First-principles data

At the r2SCAN level, an O atom (bonded to 2 Ga and 1 Zn; 3.62 Å from the defect) at an O vacancy holding one H (charge -1; as H on metal; the missing O was bonded to 2 Ga and 2 Zn; nearest metals Ga at 1.8 Å, Zn at 2.2 Å, Ga at 2.4 Å, Zn at 3.3 Å and Ga at 3.6 Å) in amorphous In-Ga-Zn oxide (In:Ga:Zn = 1:3:2) (remark: not checked against measurements; a learned potential made the glass; metals trap two of the electrons, and in HSE06 such forms are almost never as stable as charge +1; without the cell's charged background, about 0.2 eV higher per unit of positive charge; with the core hole its sign may differ) shows an initial-state O 1s binding-energy shift (relative to its element's mean in the defect-free film) of 0.28 eV and an initial-state O 1s binding-energy shift (relative to the same atom without the defect) of 0.15 eV. At the PBEsol level, Mo interfacial diffusion along the coincidence boundary between Ir(111) and 3C-SiC(111) terminated by Si (near-coincidence 4:3 cell, rotated through 30°, SiC layer under 1.9% and 1.9% in-plane strain) (remark: the same calculation in r2SCAN missed its lab check; an idealized interface) shows an activation energy including any defect formation (along [-101]) of 4.54 eV, an activation energy including any defect formation (along [1-21]) of 4.54 eV, an activation energy in the easiest direction minus the bulk's of -0.42 eV and an activation energy in the easiest direction minus the bulk's, plus the segregation energy of -0.47 eV. According to TASK, an interfacial N dangling bond backed by two Si and one Al, with F added, in Si$_3$N$_4$ on the polar faces of Al$_{0.25}$Ga$_{0.75}$N (amorphous Si$_3$N$_4$ on Al$_{0.25}$Ga$_{0.75}$N(0001) (metal polarity), interface 1, 1.1 Å into the Si$_3$N$_4$) (remark: one site in one model; a lower structure may be missing; the passivant doesn't stay bonded at the defect; the defect moves or rebonds away from this site; the same calculation in HSE06 missed its lab check) has a transition level above valence band of Al0.25Ga0.75N (-1/-2) of 1.27 eV. According to r2SCAN, the P vacancy at the In core of the perfect 60° dislocation in indium phosphide (InP) (space group F$\bar{4}$3m, No. 216) (Burgers vector 1/2⟨110⟩, line along ⟨110⟩, glide plane (111), core structure: glide set, with a 5/7 ring and a single period, one defect per 16.7 Å of line) (remark: not checked against measurements) has a transition level above the bulk valence band (+1/-1, in the bulk) of 0.76 eV. According to B3LYP-D4/C-PCM, the first transition state (TS1) along the pathway by which HF breaks the Si–O bond of Si(OH)$_3$-OSi(OH)$_3$ (a cluster representing SiO$_2$) in water (2 further explicit waters, etchant at 1 mol/L, associative path; at this point: Si-F forms and H transfer) has a Si-O distance (bond to the leaving group) of 1.651 Å, a magnitude of the imaginary frequency of 173 cm-1, a Si-F distance (forming bond) of 2.116 Å and an angle between the forming bond and the bond to the leaving group of 83 degrees. At the r2SCAN ΔSCF on r2SCAN+rVV10 geometries level, a C atom (in a molecule with no bond to the surface; bonded to H, 2 C and Hf; one of 10 alike) of intact adsorbed HfCp2Cl2 on β-Si$_3$N$_4$(0001) (6.0 NH$_2$/nm², 6.0 NH/nm²) (surface concentration Γ = 0.67 nm⁻²) (remark: not checked against measurements) shows a core-level C 1s binding-energy shift (relative to C bonded to H, 2 C and Hf in gaseous HfCp2Cl2) of -1.40 eV, an initial-state part of the C 1s shift (relative to C bonded to H, 2 C and Hf in gaseous HfCp2Cl2) of -0.55 eV and a final-state (screening) part of the C 1s shift (relative to C bonded to H, 2 C and Hf in gaseous HfCp2Cl2) of -0.85 eV. According to r2SCAN, Be on Ga's site next to Ca on Ga's site in β-Ga2O3 (space group C2/m) (charge 0, at a 6-fold site of Ga and a 4-fold site of Ga, C1 symmetry, local vibrational mode: the highest of 2) (remark: its lab check passed, but had no case like this) has an isotope shift of the harmonic wavenumber (¹⁸O in place of ¹⁶O at an O 1.56 Å from the defect's Be) of -8.9 cm-1. At the PBEsol on HSE06 geometries level, Ru on Ga's site in zinc-blende GaP (space group F-43m) (charge -1, spin 1, about C3v symmetry, nucleus: P with 4 Ga at 2.36 to 2.38 Å, 5.98 Å from the atom with the most spin, mean of 3 alike) (remark: the ground state is unsure; the isotropic part lacks core polarization; in a test radical the isotropic part was over 25% off the all-electron value) shows an isotropic ³¹P hyperfine coupling a of 19.7 MHz and an axial ³¹P hyperfine coupling b (A∥ = a + 2b) of 1.35 MHz. According to HSE06, Be on Si's site next to Sc on Si's site in 4H-SiC (space group P63mc) (in its lowest form at each charge) (remark: it may have changed its form; not checked against measurements) has a change in formation energy at -2% biaxial strain in the (001) plane (charge 0) of 135 meV. According to r2SCAN, interstitial Ag at the 90° Shockley partial in silicon (Si) (space group Fd$\bar{3}$m, No. 227) (Burgers vector 1/6⟨112⟩, line along ⟨110⟩, glide plane (111), core structure: glide set, with the double-period reconstruction, one defect per 15.4 Å of line) has a distance from Ag to its nearest atom (in the bulk, charge +1) of 2.50 Å and a Löwdin charge of Ag (in the bulk, charge +1) of 0.88 e. According to PBEsol, a 3-atom Sn cluster on bare Ge(100), with buckled dimers (p(2×2)) (lowest form found, unreacted with the surface) (remark: the same calculation in r2SCAN+rVV10 missed its lab check; the flat form isn't level) has a binding energy per atom against isolated adatoms (positive if bound) of 0.38 eV and an energy to detach one atom as an isolated adatom of 0.42 eV. At the rev-vdW-DF2 level, hydrogen adatom on Si-terminated MoSi$_2$(112) (tetragonal) bearing 7.3 preadsorbed hydrogen atoms per square nanometre (A = 1.65 nm²) shows a shortest bond from adsorbate H to surface Mo of 1.75 Å. At the PBEsol ΔSCF on r2SCAN geometries level, S on As's site next to interstitial H in CuAu-I ordered InGaAs2 (space group P-4m2) (In and Ga in alternate (001) planes (the real alloy is mostly random), charge 0, atom: As with 2 Ga at 2.45 to 2.46 Å and 2 In at 2.61 to 2.64 Å, 3.0 Å from the defect) (remark: such values missed their lab check; one k-point can split like atoms by about 0.3 eV) shows a core-level As 3d binding-energy shift (relative to the perfect crystal) of -0.13 eV. At the optB86b-vdW on r2SCAN geometries level, cadmium incorporated on the nitrogen sublattice in niobium nitride (NbN) (space group P$\bar{6}$m2, No. 187) (remark: not checked against measurements; a structure wasn't relaxed in its final electronic state) shows a solution energy (against bulk Cd and N2) of 12.43 eV. According to DD-RSH-CAM, Re on Al's site in zinc-blende AlAs (space group F-43m) (remark: spin-orbit coupling matters here, and is left out; less sure for a partly filled d or f shell) has a transition level above valence band (+2/+1) of 0.30 eV, a transition level below conduction band (+2/+1) of 1.93 eV, a transition level above valence band (+1/0) of 0.79 eV, a transition level below conduction band (+1/0) of 1.44 eV, a transition level above valence band (0/-1) of 2.05 eV and a transition level below conduction band (0/-1) of 0.19 eV. According to PBEsol, antisite disorder in Al3V (space group I4/mmm) (D022 structure, long-range order parameter 0.00, where 1 is ordered and 0 random, begun with parallel moments) (remark: a cell changed shape, which a film might not allow) has a mean size of an atom's magnetic moment of 0.00 μB and a largest size of an atom's magnetic moment of 0.23 μB. According to LAK on r2SCAN geometries, GaN in the P63mc structure containing 6.1×10²⁰ tin impurities per cubic centimeter on 1.39% of the nitrogen lattice positions (non-SOC calculation, ordered array of neutral impurities, host at its undoped r2SCAN lattice constants) (remark: not checked against measurements) has a dopant scattering potential for holes (rms matrix element times cell volume, between states 0.40 Å⁻¹ apart and 0.08 eV from the band edge) of 65 eV Å³. According to ωB97M-V//ωB97X-D3(BJ), the product complex of the gas-phase ligand exchange Pt(MeCp)(CH3)3 + TiCl4 → Pt(MeCp)(CH3)2Cl + Ti(CH3)Cl3 (singlet) (remark: not checked against measurements) has an enthalpy at 298 K relative to the separated reactants of 24.5 kJ/mol. According to PBEsol on r2SCAN geometries, dissolved Be in HfN (space group Fm-3m) (rich limits set by the pure elements or spontaneous vacancies, ignoring other compounds) (remark: the same calculation in r2SCAN missed its lab check) has an equilibrium activation energy of diffusion by Hf vacancies, from its most stable site (Hf-rich) of 6.14 eV, an equilibrium activation energy of diffusion by N vacancies, from its most stable site (Hf-rich) of 3.77 eV, an equilibrium activation energy of diffusion by Hf vacancies, from its most stable site (N-rich) of 3.26 eV and an equilibrium activation energy of diffusion by N vacancies, from its most stable site (N-rich) of 8.47 eV. According to rev-vdW-DF2, outward diffusion of O at the Pd(111) surface (the most weakly bound atom of an adsorbed layer of 10.1 O atoms/nm² (6 per cell), with the others left on the surface, from its most stable site 2.15 to 4.3 Å deep to that up to 2.15 Å deep) (remark: not checked against measurements; the saddle leads to a state with another adatom moved) has an overall barrier (without zero-point energy) of 0.63 eV, a zero-point correction to the barrier of -0.03 eV and a rate prefactor (300 °C) of 8.1e+12 s⁻¹. At the r2SCAN+rVV10 with HSE06 band edges level, interstitial lithium in galena (lead sulfide) (growth conditions chosen to minimise the dopant's formation energy, Li chemical potential -1.6 eV referenced to the element) (remark: a lower state may be missing; not checked against measurements) shows a formation energy with Fermi level at valence band top (charge +1) of 0.37 eV and a formation energy with Fermi level in mid gap of 0.77 eV. According to r2SCAN, an O atom (bonded to 2 In, 1 Ga and 1 Zn; 2.95 Å from the defect) at an O vacancy with one H 2.7 Å away (charge -1; as H on metal; the missing O was bonded to 1 Ga and 2 Zn; the metals nearest to the vacant site are Ga at 1.4 Å, Zn at 1.8 Å, Ga at 2.9 Å, Zn at 3.4 Å and Ga at 3.7 Å) in a-InGaZnO$_4$ (low density, 5.53 g/cc) (remark: not checked against measurements; a learned potential made the glass; metals trap two of the electrons, and in HSE06 such forms are almost never as stable as charge +1; without the cell's charged background, about 0.2 eV higher per unit of positive charge; with the core hole its sign may differ) has an initial-state O 1s binding-energy shift (relative to its element's mean in the defect-free film) of 0.13 eV and an initial-state O 1s binding-energy shift (relative to the same atom without the defect) of -0.09 eV. According to HSE06 on r2SCAN geometries, a Zn atom (bonded to 4 O; 3.61 Å from the defect) at interstitial H (charge -1; as H on metal; nearest metals Zn at 1.7 Å, Zn at 1.8 Å, Zn at 2.3 Å, Zn at 2.4 Å and Zn at 2.7 Å) in Ga-Zn-O in the amorphous phase (Ga:Zn at. ratio 1:1) (remark: such values missed their lab check; a learned potential made the glass; usually not the lowest form at this charge; includes a lasting rearrangement of the glass) has a quadrupole coupling C_Q of ⁶⁷Zn of -19.3 MHz. At the r2SCAN level, S diffusion in the Σ9 symmetric tilt grain boundary of fcc Ir with (114) boundary plane and [1$\bar{1}$0] tilt axis (remark: this method missed its lab check) shows a segregation energy from its most stable site in bulk Ir (negative if bound) of -1.72 eV. According to r2SCAN on r2SCAN+rVV10 geometries, a free-standing (-111) film of 6 cation layers cut from monoclinic (P21/c) HfO2 (2×1 cell, bare, doped with 2 Y for Hf and 1 O vacancy per 87 Å² cell, dopants in the middle layers) (remark: not checked against measurements) has a solution energy (taking up bixbyite Y2O3 and giving off monoclinic HfO2) of 0.838 eV per Y and a magnitude of the change on doping in the vacuum-level step of 0.21 eV. According to HSE06, the niobium-vacancy pair (Nb$_\text{Zr}$–V$_\text{O}$) in baddeleyite (zirconia) (charge -2, spin 1/2, on the O site with 4 Zr at a mean 2.21 Å, about C1 symmetry, nucleus: Zr with 6 O at 2.08 to 2.26 Å, 3.2 Å from the atom with the most spin) (remark: hardly checked against measurements for such a metal; the isotropic part is numerically unsure by about 3 MHz; the isotropic part lacks core polarization) has an isotropic ⁹¹Zr hyperfine coupling a of 18.6 MHz. At the HSE06 on r2SCAN geometries level, cubic BN (F-43m) with Sn on 6.25% of the B sites (5.3×10²¹ cm⁻³) (periodic array of neutral dopants, at the undoped r2SCAN lattice, no spin-orbit coupling) (remark: not checked against measurements; the Fermi level is uncertain) shows a Fermi level above the conduction band edge of 1.059 eV. According to r2SCAN, Na at the coincidence interface of Cu(111) with Ru(0001) (most stable site, one solute atom per 0.72 nm², matched at 13:12 surface cells, rotated by 16.1°, Ru strained by -2.7% and -2.7%) (remark: an idealized interface, with no sites tried inside the Ru) has a shortest Na-Ru distance from the solute of 2.51 Å, a shortest Na-Cu distance from the solute of 2.57 Å, a Bader charge of the Na solute of 0.74 e and a Voronoi volume of the Na solute of 13.6 Å³. At the rev-vdW-DF2 level, the loss of one H atom from adsorbed CH$_3$CH$_2$I to the Mo(110) surface, leaving CH$_2$CH$_2$I* and H*, at a CO precoverage of 10.7 per nm² (A = 1.12 nm²) (remark: this method missed its lab check on clean surfaces' barriers; the barrier may be too high, as the path starts above the reactants' lowest state; the clean surface's value is doubtful; further bonds break past the saddle) shows an energy of the transition state less that on the clean surface, both relative to the gas of 2.08 eV. At the CCSD(T)//ωB97X-D3(BJ) level, the gas-phase dissociative electron attachment e⁻ + BCl2(dmp) → BCl(dmp) + Cl⁻ (dmp: 3-dimethylaminopropyl) (remark: not checked against measurements) shows a thermochemical threshold energy at 0 K of 1.55 eV. At the r2SCAN+rVV10 on r2SCAN geometries level, an added Rh atom in a-AlN (E$_F$ halfway between the valence and conduction band edges) (remark: not checked against measurements; a learned potential made the glass; no lower charge was tried) shows a most stable charge state of -1 e. At the ωB97X-D3(BJ) level, the transition state of the gas-phase ligand exchange WO2Cl2 + SiH2I2 → WO2ClI + SiH2ClI (singlet path) shows a W-Cl distance (breaking bond) of 2.57 Å, a W-Cl Mayer bond order (breaking bond) of 0.47, a Si-I distance (breaking bond) of 2.71 Å, a Si-I Mayer bond order (breaking bond) of 0.64, a W-I distance (forming bond) of 2.72 Å and a W-I Mayer bond order (forming bond) of 0.71.